First-principles data

CH3CH(CH3)NC(CH3)O adsorbed on Cu(111) by rev-vdW-DF2 => net Bader charge on the adsorbate -0.57 e, work function change on adsorption (one adsorbate per 0.9 nm²) -1.27 eV, highest harmonic wavenumber of the adsorbate 3060 cm-1
wurtzite AlN containing 16.7 at.% gadolinium relative to total cations, (0001) thin film under +3% biaxial strain, one quasirandom Al40Gd8N48 supercell, monodomain state by r²SCAN+rVV10 (remark: not checked against measurements) => piezoelectric constant e33 2.15 C/m², piezoelectric constant e31 -0.53 C/m², piezoelectric constant e15 -0.19 C/m², piezoelectric constant e31,f of a clamped film -1.43 C/m²